Within r2SCAN-L, FeNi3 (P4/mmm) (remark: not the ground state) is found to have a net spin moment of 0.14 μB per atom. Experimentally, FeNi3 (Cu3Au type, Pm-3m) has a saturation moment per atom of 1.2 μB (ordered, approximate).
trigonal Al2BaSiSn (P3m1) was studied in PET-OMAD-S (machine-learned potential) (remark: without LO-TO splitting), where its highest phonon wavenumber at q = 0 (without LO–TO splitting) equals 305 cm-1.